Computed values

| formula | symmetry | system | experiment | functional | result |
|---|---|---|---|---|---|
| Cs₂YbCl₄ | #139 | (001) plane strained biaxially by +1.5%, remaining dimensions unchanged | - | DFT-HSE06 | calculated smallest direct gap 2.752 eV; energy relative to the unstrained cell 2.256 meV/atom; mean in-plane stress, positive in tension 0.623 GPa |
| half-Heusler LiZnAs | F-43m | -2% uniaxial strain along [110] | unstrained LiZnAs (F-43m): band gap = 1.5 eV (direct) | M11 | calculated smallest direct gap 5.832 eV |
| K₃HCl₂ | #164 | uniaxially strained by +1.5% along [112̄0] | - | DFT-HSE06 | calculated smallest direct gap 5.266 eV |
| CdZn₂S₃ | #36 | - | - | TM | calculated smallest direct gap 1.794 eV |
| SrHSCl | #186 | - | - | DFT-PBEsol | calculated smallest direct gap 3.914 eV |
| Cu₂CdSiSeTe₃ | #8 | uniaxially strained by -2% along [100] | - | DFT-HSE06 | calculated smallest direct gap 1.292 eV; energy relative to the unstrained cell 2.205 meV/atom; uniaxial stress, positive in tension -1.323 GPa |
| K₂ZnGeCl₆ | #146 | (101̄0) plane strained biaxially by +3%, remaining dimensions unchanged | - | B3LYP | calculated smallest direct gap 5.241 eV; energy relative to the unstrained cell 3.173 meV/atom; mean in-plane stress, positive in tension 0.445 GPa |
| Li₂MgZnAs₂ | #115 | - | - | DFT-HSE06 | calculated smallest direct gap 1.821 eV |